Calculated properties

| Crystal | Space group | Case | Method | Remark | Work function Φ [eV] | measured |
|---|---|---|---|---|---|---|
| TiIr | - | (010) film, about 8 Å thick ({110} on the underlying tetragonal axes), with Co for the outermost Ir | HSE06 | doubtful | 4.13 | - |
| Cr$_2$CoTe$_4$(0 0 1) surface | C2/m | t$_{film}$ = 11.6 Å | LDA | - | 4.78 | - |
| Au$_2$Mg$_4$Ca(0 0 1) surface | P4$_2$/mnm | t$_{film}$ = 6.7 Å | v2-sregTM | - | 3.58 | - |
| AlNb$_4$GeC$_2$(11$\bar{2}$0) surface | P$\bar{6}$m2 | t$_{film}$ = 4.7 Å | rev-vdW-DF2 | - | 4.10 | - |
| Pt$_6$Ba$_2$GeAs(11$\bar{2}$0) surface | R$\bar{3}$m | t$_{film}$ = 10.0 Å | HSEsol | - | 4.34 | - |
| Hf2TiVN4 | R-3m | (11-20) surface, 4.6 Å film | HSE06 | - | 3.18 | - |
| PtIrTi(11$\bar{2}$0) surface | P6$_3$/mmc | t$_{film}$ = 8.7 Å | optB88-vdW | - | 4.90 | - |
| Fe$_2$YBSi(1 0 0) surface | I4mm | t$_{film}$ = 7.4 Å | PBEsol | - | 4.00 | - |
| Cu$_2$Pd$_5$Hf(1 0 0) surface | I4/mmm | t$_{film}$ = 10.0 Å | PBEsol | - | 4.65 | - |
| InCu$_2$Hf | - | slab cut parallel to the (110) plane, thickness: approx. 9 Å | HSE06 | - | 4.61 | - |
| NiPt$_3$Fe$_2$(1 1 0) surface | P4/mmm | t$_{film}$ = 3.8 Å | HSEsol | - | 5.15 | - |
| Y2PtGa2 | C2/m | (010) surface, 4.3 Å film | r²SCAN | - | 3.48 | - |
| YMg$_5$Ba$_4$ | - | slab cut parallel to the (110) plane, thickness t ≈ 12 Å (ordered-cell indices), Sr substitution at the outermost Ba sites | PBEsol | - | 2.86 | - |
| hcp elemental tin(0001) surface | P6$_3$/mmc | t$_{film}$ = 21.3 Å | r²SCAN | - | 4.03 | Sn (A5, I41/amd): work function 4.31 eV (photoelectric) |
| In$_2$GeSTe$_2$(1 1 0) surface | I4mm | t$_{film}$ = 5.9 Å | PBEsol | - | 4.12 | - |
| RuMnNbTi(1 1 0) surface | F$\bar{4}$3m | t$_{film}$ = 8.6 Å | HSE06 | doubtful: a missing or small moment may come from starting with too little spin, or none | 4.60 | - |